Calculated properties

crystal	symmetry	case	method	remark	result
Fe2CoMn3	P2/m	-0.5% biaxial strain in the (010) plane	GGA-PBEsol	-	density of states within about 0.4 eV of the Fermi level 1.272 states/eV per atom; largest spin moment on one atom 1.155 μB; energy relative to the unstrained cell 0.987 meV/atom; mean in-plane stress, positive in tension -3.189 GPa
intermetallic Ba₅Ga₅Sn	P6̄m2, No. 187	+2.4% biaxial strain in the (0001) plane, other dimensions held	r²SCAN	-	density of states within about 0.4 eV of the Fermi level 0.355 states/eV per atom; energy relative to the unstrained cell 8.312 meV/atom; mean in-plane stress, positive in tension 1.612 GPa
PtCoNi2Si8	R-3m	at 6 GPa	BEEF-vdW	-	density of states within about 0.4 eV of the Fermi level 0.231 states/eV per atom
intermetallic Co₃Pt₄Cu₅	P3m1, No. 156	-	AM05	-	density of states within about 0.4 eV of the Fermi level 0.757 states/eV per atom; spin polarisation near the Fermi level -33.13 %; largest spin moment on one atom 1.753 μB
Lu₂Br₅ (lutetium bromide)	P2₁/m, No. 11	-3% uniaxial strain along [010]	r2SCAN+SOC	doubtful: the average over energy may be far from the value at the Fermi level itself, and can even change the other way	density of states within about 0.4 eV of the Fermi level 0.353 states/eV per atom
Fe₂NiB (iron nickel boride)	I4̄, No. 82	+1% uniaxial strain along [001]	r2SCAN+rVV10	-	density of states within about 0.4 eV of the Fermi level 0.640 states/eV per atom; spin polarisation near the Fermi level -50.59 %; largest spin moment on one atom 2.758 μB
HfWO₄ (hafnium tungsten oxide)	P4/nmm, No. 129	-	GGA-PBEsol	-	density of states within about 0.4 eV of the Fermi level 0.690 states/eV per atom
Ge₃Ga₂Se₃Te₃	R3m, No. 160	-	TM	-	density of states within about 0.4 eV of the Fermi level 0.206 states/eV per atom
Pd₂PTe₃	P3̄m1, No. 164	-	GGA-PBEsol	-	density of states within about 0.4 eV of the Fermi level 0.414 states/eV per atom
intermetallic Ti₃MoPd₂	P3̄m1, No. 164	at 16 GPa	DFT-LDA	-	density of states within about 0.4 eV of the Fermi level 0.962 states/eV per atom
TiNi₂Si₃ (titanium nickel silicide)	I4/mmm, No. 139	-	MS2	-	density of states within about 0.4 eV of the Fermi level 0.441 states/eV per atom
Sn₅ZnSe₃Te₃	P3m1, No. 156	on the lattice of Cd5ZnSe3Te3	r²SCAN	-	density of states within about 0.4 eV of the Fermi level 0.303 states/eV per atom
ScNbN₂ (scandium niobium nitride)	P3̄m1, No. 164	-	TASK	-	density of states within about 0.4 eV of the Fermi level 0.166 states/eV per atom
ordered NiAl₀.₅In₀.₅	Pmma, No. 51	-	GGA-PBEsol	-	density of states within about 0.4 eV of the Fermi level 0.471 states/eV per atom
C₁₀H₆Cl₂AgI₄N₂	P1̄, No. 2	-	HSE06+D3(BJ)	-	density of states within about 0.4 eV of the Fermi level 0.112 states/eV per atom
intermetallic MnPt₉Au₂	P4/mmm, No. 123	+0.75% biaxial strain in the (100) plane	optB88-vdW	-	density of states within about 0.4 eV of the Fermi level 0.950 states/eV per atom; spin polarisation near the Fermi level 6.61 %; largest spin moment on one atom 3.659 μB